Calculated properties

1. ordered Ba$_{0.5}$Ca$_{0.5}$Mn$_2$Bi$_2$ (space group Pm): r²SCAN (remark: not the ground state) theoretical density 7.292 g/cm^3, mean nearest-neighbour distance 2.965 Å, cell parameter a 8.089 Å, b-axis length 4.277 Å, c-axis lattice parameter 8.164 Å, β (conventional cell) 96.16 °
2. calcium cobalt nickel oxide Ca$_4$CoNiO$_6$ (space group C2/m): PBEsol theoretical density 4.321 g/cm^3, mean nearest-neighbour distance 2.011 Å, cell parameter a 4.893 Å, b-axis length 12.06 Å, c-axis lattice parameter 4.893 Å, β (conventional cell) 95.60 °
3. intermetallic Hf$_6$HgPb$_2$ (space group P$\bar{6}$2m): r²SCAN theoretical density 13.86 g/cm^3, mean nearest-neighbour distance 2.910 Å, cell parameter a 7.843 Å, c-axis lattice parameter 3.791 Å, mean bond length at the Pb site for 9-fold coordination 3.025 Å
4. Sn4Ge3C (space group P-43m): r²SCAN theoretical density 5.809 g/cm^3, mean nearest-neighbour distance 2.426 Å, cell parameter a 5.862 Å, mean bond length at the C site for 4-fold coordination 2.307 Å, mean bond length at the Ge site for 4-fold coordination 2.625 Å